{"compound": "zircon (ZrSiO4)", "system": "As interstitial defect", "method": "G₀W₀@r2SCAN + r2SCAN relaxation energies", "remark": "a lower state may be missing; an unsure finite-size correction; the host's gap may be too narrow; the guest may have taken a host atom's site; not converged with the cell's size; not checked against measurements", "transition level above valence band (+3/+1) [eV]": 3.97}
{"compound": "YAl3N4", "space_group": "Cm", "system": "Pd on Al's site, an ordered alloy, on the 2a site with 4 N neighbours at a mean 1.95 Å", "method": "HSE06", "remark": "less sure for a partly filled d or f shell; the host's gap may be too narrow", "transition level above valence band (+3/+2) [eV]": 0.58, "transition level below conduction band (+3/+2) [eV]": 3.15, "transition level above valence band (+2/0) [eV]": 0.92, "transition level below conduction band (+2/0) [eV]": 2.81, "transition level above valence band (0/-1) [eV]": 1.71, "transition level below conduction band (0/-1) [eV]": 2.02}